{"formula": "γ-AlTi", "sg": "P4/mmm", "xc": "DFT-PBEsol", "elastic constant C13 [GPa]": 91.48, "elastic constant C33 [GPa]": 176.9, "elastic constant C44 [GPa]": 121.0, "Poisson's ratio (Hill average)": 0.248, "longitudinal speed of sound in a polycrystal [km/s]": 7.440, "transverse speed of sound in a polycrystal [km/s]": 4.306, "experimental value": "AlTi (γ, P4/mmm): Poisson's ratio 0.238"}
{"formula": "trigonal InZn3LaEu", "sg": "P3m1", "xc": "DFT-PBEsol", "elastic constant C13 [GPa]": 32.01, "elastic constant C33 [GPa]": 32.08, "elastic constant C44 [GPa]": 22.89, "largest spin moment on one atom [μB]": 6.801, "Poisson's ratio (Hill average)": 0.257, "longitudinal speed of sound in a polycrystal [km/s]": 3.168}